DFT results

| Compound | Symmetry | Case | Method | Result | expt. |
|---|---|---|---|---|---|
| ordered AlP<sub>0.25</sub>As<sub>0.75</sub> | Pmm2 | (001) biaxial strain, ε = +2% | HSE06@PBE | theoretical VBM–CBM gap 1.89 eV | - |
| Ta<sub>4</sub>N | Pm-3m | - | PBEsol | bulk elastic modulus 257 GPa | - |
| NiZnPb<sub>2</sub> | P-3m1 | - | PBEsol | elastic stiffness coefficient c<sub>33</sub> 121.9 GPa; elastic stiffness coefficient c<sub>44</sub> 36.48 GPa; Poisson's ratio (Voigt–Reuss–Hill average) 0.321; isotropic aggregate V<sub>P</sub> 3.136 km/s; shear sound speed (polycrystalline) 1.609 km/s; elastic Debye temperature θ<sub>D</sub> 195.6 K | - |
| ZrTaW<sub>2</sub>N<sub>4</sub> | P2/m | at 2.5 GPa | r2SCAN | volume 10.7 Å3/atom | - |
| YAg<sub>4</sub>In | F-43m | - | PET-MAD-S 1.6 (machine-learned potential) | volume 20.1 Å3/atom | - |
| tetragonal BaTiO3 | P4mm | -3% uniaxial strain along [001] | LDA | theoretical VBM–CBM gap 1.68 eV | unstrained BaTiO3 (tetragonal, P4mm): band gap = 3.3 eV |
| CrTaTe4 | Cmmm | - | HSE06 | magnetic moment per atom 0.51 Bohr magnetons per atom | - |
| VFe<sub>2</sub>Hf | Fm-3m | - | TPSS | volume 13.4 Å3/atom | - |